Compound  Symmetry  Theory  Remark  ΔE_mix vs. P6̄2m La₃Rh₂In₃ and P6̄2m La₃Rh₂Ga₃ [meV/atom]
orthorhombic Ga1 In2 La3 Rh2  Amm2  WC  doubtful: it includes the strain energy of another functional's geometry  1.037